Computed values

Crystal; Space group; Functional; Result
lithium copper palladium chloride LiCuPdCl6; P42nm; DFT-r2SCAN; "density-of-states mass of conduction electrons 2.4 m0; effective density of states at the conduction band edge at room temperature 9.4e+19 cm⁻³; E(next same-spin CB) − E(lowest CB) 0.00 eV; m_h* 4.6 m0; effective hole mass for density of states calculations 8.9 m0; effective valence band density of states (300 K) 6.7e+20 cm⁻³"
MnPS3; P-31m; r2SCAN+rVV10; "density-of-states mass of conduction electrons 2.4 m0; effective density of states at the conduction band edge at room temperature 9.2e+19 cm⁻³; E(next same-spin CB) − E(lowest CB) 0.01 eV; m_h* 4.0 m0; effective hole mass for density of states calculations 8.9 m0; effective valence band density of states (300 K) 6.6e+20 cm⁻³"
magnesium iron oxide Mg4FeO5; P-1; r2SCAN+U; "density-of-states mass of conduction electrons 2.6 m0; effective density of states at the conduction band edge at room temperature 1.1e+20 cm⁻³; E(next same-spin CB) − E(lowest CB) 0.01 eV; m_h* 18 m0; effective hole mass for density of states calculations 18 m0; effective valence band density of states (300 K) 1.8e+21 cm⁻³"
Na4EuGe2Te6; C2; r2SCAN+rVV10; "density-of-states mass of conduction electrons 0.99 m0; effective density of states at the conduction band edge at room temperature 2.5e+19 cm⁻³; E(next same-spin CB) − E(lowest CB) 0.21 eV; effective hole mass for density of states calculations 32 m0; effective valence band density of states (300 K) 4.6e+21 cm⁻³; E(VB) − E(VB−1) in the spin channel of the valence-band maximum 0.00 eV"
AlBaH4I; C2/m; DFT-r2SCAN; "density-of-states mass of conduction electrons 0.79 m0; effective density of states at the conduction band edge at room temperature 1.8e+19 cm⁻³; gap to the next-higher conduction band 1.16 eV; m_h* 1.5 m0; effective hole mass for density of states calculations 2.7 m0; effective valence band density of states (300 K) 1.1e+20 cm⁻³"
potassium rhodium tin oxide KRhSnO4; Imma; DFT-r2SCAN; "density-of-states mass of conduction electrons 0.95 m0; effective density of states at the conduction band edge at room temperature 2.3e+19 cm⁻³; gap to the next-higher conduction band 0.37 eV; m_h* 6.3 m0; effective hole mass for density of states calculations 19 m0; effective valence band density of states (300 K) 2e+21 cm⁻³"
rubidium yttrium copper sulfide RbY2Cu3S5; Cmcm; DFT-r2SCAN; "density-of-states mass of conduction electrons 0.99 m0; effective density of states at the conduction band edge at room temperature 2.5e+19 cm⁻³; gap to the next-higher conduction band 0.00 eV; m_h* 1.6 m0; effective hole mass for density of states calculations 2.3 m0; effective valence band density of states (300 K) 8.6e+19 cm⁻³"
Na4LiPu3O12; Im-3m; DFT-r2SCAN; "density-of-states mass of conduction electrons 1.1 m0; effective density of states at the conduction band edge at room temperature 2.8e+19 cm⁻³; E(next same-spin CB) − E(lowest CB) 0.64 eV; spin splitting between the conduction band edges 0.43 eV; m_h* 4.9 m0; effective hole mass for density of states calculations 4.0 m0"
cesium indium chloride CsIn2Cl3; Pmc21; r2SCAN+rVV10; "density-of-states mass of conduction electrons 0.91 m0; effective density of states at the conduction band edge at room temperature 2.2e+19 cm⁻³; gap to the next-higher conduction band 0.63 eV; m_h* 2.3 m0; effective hole mass for density of states calculations 3.2 m0; effective valence band density of states (300 K) 1.4e+20 cm⁻³"
Pu3K3TeS8; R-3m; r2SCAN+rVV10; "density-of-states mass of conduction electrons 18 m0; effective density of states at the conduction band edge at room temperature 2e+21 cm⁻³; E(next same-spin CB) − E(lowest CB) 0.00 eV; spin splitting between the conduction band edges 0.15 eV; effective hole mass for density of states calculations 20 m0; effective valence band density of states (300 K) 2.3e+21 cm⁻³"
Y3VO6; Cmc21; r2SCAN+U; "density-of-states mass of conduction electrons 20 m0; effective density of states at the conduction band edge at room temperature 2.2e+21 cm⁻³; E(next same-spin CB) − E(lowest CB) 0.00 eV; effective hole mass for density of states calculations 27 m0; effective valence band density of states (300 K) 3.5e+21 cm⁻³; E(VB) − E(VB−1) in the spin channel of the valence-band maximum 0.00 eV"
cesium sodium cerium bromide CsNa2CeBr6; R3; r2SCAN+U; "density-of-states mass of conduction electrons 37 m0; effective density of states at the conduction band edge at room temperature 5.6e+21 cm⁻³; E(next same-spin CB) − E(lowest CB) 0.00 eV; spin splitting between the conduction band edges 0.86 eV; effective hole mass for density of states calculations 22 m0; effective valence band density of states (300 K) 2.6e+21 cm⁻³"